Computed values

TASK on r²SCAN geometries predicts that Sc-doped In$_{2}$O$_{3}$ (Ia-3, 9.5×10²⁰ cm⁻³, 3.12% of In sites substituted) (neutral dopant in a periodic supercell, site coordinated by 6 O, undoped r2SCAN lattice parameters, site symmetry 2, without SOC) (remark: not checked against measurements; another form is close in energy, and other methods may prefer it) has an energy shift of the top of the valence band on doping, with the cores of the host atoms lined up of -0.003 eV, a valence-band-edge spectral weight after doping of 96 %, a Sc character of the VBM of 0.1 %, a change in CBM energy due to doping, with the host atom cores as reference of 0.093 eV, an unfolded spectral weight of the conduction band minimum of 98 % and a Sc contribution to the conduction band minimum of 0.5 %.